HSE06@PBE predicts that the (010) surface of Ga5AlP6 (Cm) (5.8 Å film) has an ionization energy of 5.93 eV.
PBE predicts that the (11-20) surface of Cs4PBr (R-3m) (6.2 Å film) has a surface energy of 0.09 J/m².
PBE gives trigonal GaInAsSb (P3m1, No. 156) a lattice constant a of 4.375 Å, a lattice constant c of 7.202 Å, a density of 5.303 g/cm³, a mean distance to the nearest neighbour of 2.595 Å and a mean distance from As to its 4 nearest neighbours of 2.639 Å.
PET-OMat-S (machine-learned potential) predicts that the (010) surface of monoclinic Ir3Rh (C2/m, No. 12) (6.8 Å film) has a surface energy of 2.65 J/m².
r2SCAN+rVV10 gives a Se dopant on a F site (SeF) in rhombohedral lead(II) fluoride (R-3m, No. 166) (under -3% of biaxial strain in the (111) plane, 1 in 16) a net spin moment of the cell of 1 μB and a largest spin moment on one atom of 0.366 μB.
EAM (force field) gives rhombohedral Fe3Cu3Al2 (R-3m, No. 166) a bulk modulus of 129 GPa.
PET-OMAD-S (machine-learned potential) gives HfTi2N3 (I4/mmm) (remark: without LO-TO splitting) a highest zone-center phonon of 599 cm⁻¹.
LDA gives a nanosheet of tetragonal SnCuO2 (P4mm, No. 99) (2 layers) (remark: doubtful) a density of states within about 0.2 eV of the Fermi level of 0.325 states/eV per atom.
PBEsol predicts that cubic CsSbO3 (Pm-3m, No. 221) has a volume of 14.2 Å³ per atom.
r2SCAN predicts that a neutral O monovacancy (VO) (site 1 of 4) in orthorhombic HfSn2SiO8 (Cmm2, No. 35) (24-atom cell) has a calculated widest gap near the Fermi level of 1.952 eV and a calculated gap between filled and empty levels of 1.952 eV.
PBEsol predicts that a C dopant on a N site (CN) (site 1 of 3) in orthorhombic SrSi6N8 (Imm2, No. 44) (6.25% C) has a net spin moment of the cell of 1 μB and a largest spin moment on one atom of 0.325 μB.
PBEsol+D3(BJ) gives neutral antisite Se on the Sb sublattice (SeSb) (next to 1 Se and 5 Te) in a sheet of BiSb3Se3Te3 (20-atom cell) (remark: doubtful) a net spin moment of the cell of 0.320 μB and a largest spin moment on one atom of 0.102 μB.
PET-OMat-S+D3(BJ) (machine-learned potential) gives a P dopant on a Se site (PSe) (site 1 of 2) in 3R-molybdenum diselenide (under -0.75% of biaxial strain in the (0001) plane, 1 in 24) a substitution energy of 0.91 eV.
r2SCAN predicts that Mn2SbAs (P-6m2) (remark: doubtful: it includes the strain energy of another functional's geometry) has an energy of mixing from MnSb and MnAs in the P63/mmc structure of 45.35 meV/atom.
optB88-vdW predicts that cubic Be4SeS3 (P-43m, No. 215) (remark: doubtful) has a highest zone-centre vibration of the computed cell of 851.0 cm⁻¹.
PBEsol+D3(BJ) predicts that a sheet of BiSbTe3 (R3m) (1 layer) has an electron affinity of 4.13 eV.
PBEsol predicts that the (11-20) surface of WC-type vanadium carbide (5.6 Å film) (remark: doubtful) has a density of states within about 0.2 eV of the Fermi level of 0.591 states/eV per atom.
PBE+D3(BJ) predicts that InBiSbAsSeTe5 (Pm) has a formation energy of -0.17 eV per atom.
PBE gives the (001) surface of tetragonal WRuO4 (P-42_1m, No. 113) (11.3 Å film) (remark: doubtful: it includes the strain energy of another functional's geometry) a surface energy of 1.68 J/m².
LDA predicts that the (010) surface of LaCu2InO4 (C2/m) (9.1 Å film) (remark: doubtful: it includes the strain energy of another functional's geometry) has a surface energy of 0.76 J/m².
WC predicts that the (11-20) surface of rhombohedral GaBSb2 (R3m, No. 160) (6.0 Å film) (remark: doubtful: it includes the strain energy of another functional's geometry) has a surface energy of 0.53 J/m².
HSE06@PBE gives orthorhombic WMo3S6Se2 (Pmm2, No. 25) a calculated widest gap near the Fermi level of 1.351 eV and a calculated gap between filled and empty levels of 1.351 eV.
r2SCAN predicts that MgHfRe2Fe2 (Pm) has a density of states within about 0.4 eV of the Fermi level of 0.690 states/eV per atom, a spin polarisation near the Fermi level of 8.10 % and a largest spin moment on one atom of 2.225 μB.
PBE gives neutral antisite Ga on the In sublattice (GaIn) (next to 4 Sb) in monoclinic In3Ga2P3Sb2 (Cm, No. 8) (30-atom cell) a calculated gap between filled and empty levels of 0.087 eV.
PBEsol predicts that the (110) surface of TiSnSe4 (Imma) (7.8 Å film) has a mean distance to the nearest neighbour of 2.514 Å, a distance between the film's outermost nuclei of 6.021 Å and a shortest distance between two atoms of 2.416 Å.
WC gives the (100) surface of monoclinic MnFe5 (C2/m, No. 12) (3.4 Å film) a magnetic moment of 2.41 μB per atom.
LDA predicts that a nanosheet of monoclinic V2MoO8 (Cm, No. 8) (1 layer) has a hole mass (harmonic mean over directions) of 6.914 m_e.
PBE gives a Sr dopant on a Na site (SrNa) (14-fold site) in monoclinic NaLiC2 (C2, No. 5) (1 in 6) a lattice constant a of 6.495 Å, a lattice constant b of 6.334 Å, a lattice constant c of 9.578 Å, a mean distance from the doped site to its 14 nearest neighbours of 3.024 Å and a change in volume per atom of 1.954 %.
LDA gives the (010) surface of monoclinic Sr3Ca2O5 (C2/m, No. 12) (3.5 Å film) an electron affinity of 1.61 eV.
PBE gives a sheet of Al3BN4 (remark: doubtful: the cell and its end members may not have kept one structure) an energy of mixing from BN and AlN as such sheets of 193.8 meV/atom.
r2SCAN gives the (010) surface of S-phase MgCuAl2 (4.6 Å film) a work function of 3.81 eV.
PBEsol predicts that a Ga dopant on a Si site (GaSi) in tetragonal diplatinum silicide (1 in 8) (remark: doubtful: the cells may differ in a second way, such as a distortion that only some of them made, so their differences needn't come from the stated change) has a substitution energy of 0.73 eV.